2H-MoS2 (space group P63/mmc) with Br replacing 2.08% of the S atoms (7.7×10²⁰ cm⁻³), bulk, neutral dopants in a periodic supercell, pristine r2SCAN+rVV10 lattice constants, 3m site symmetry, SOC neglected by HSE06 on r2SCAN+rVV10 geometries (remark: not checked against measurements) → calculated Eg (undoped host) 1.489 eV
rhombohedral InGaZnO4 (R3m) with As substituting for 11.1% of the In (1.4×10²¹ dopants per cm³), gallium and zinc occupying different crystal layers, neutral dopant superlattice, r2SCAN cell parameters of the undoped host, site symmetry m (Cs), SOC excluded by HSE06 on r2SCAN geometries (remark: not checked against measurements) → calculated Eg (undoped host) 2.995 eV
cubic SrTiO3 (Pm-3m) containing 2.1×10²¹ cm⁻³ substitutional Si on Ti sites (12.5% site fraction), neutral dopants in a periodic supercell, undoped r2SCAN lattice parameters, without SOC by LAK on r2SCAN geometries (remark: not checked against measurements) → calculated Eg (undoped host) 2.488 eV, calculated HOMO–LUMO gap of the doped supercell over the sampled k-points 2.375 eV
cubic SrTiO3 (Pm-3m) containing 1.0×10²¹ cm⁻³ substitutional Zr on Ti sites (6.25% site fraction), neutral dopants in a periodic supercell, undoped r2SCAN lattice parameters, without SOC by TASK on r2SCAN geometries (remark: not checked against measurements) → calculated Eg (undoped host) 2.707 eV